First-principles data

formula & symmetry & system & method & result \\
\hline
trigonal H2Cd2O3 & P-3m1 & - & HSE06+D3 & volume 11.1 Å³/atom \\
monoclinic Ge2Si5C & Cm & substitutional Sn on the Si site (site 4 of 5), 1 in 30 & r2SCAN+D3(BJ)-ATM+SOC & density of states within about 0.4 eV of the Fermi level 0.057 states/eV per atom \\